Compound; Symmetry; Functional; Computed band gap Eg [eV]
Sr4N2FBr; C2/m; DFT-r2SCAN; 2.1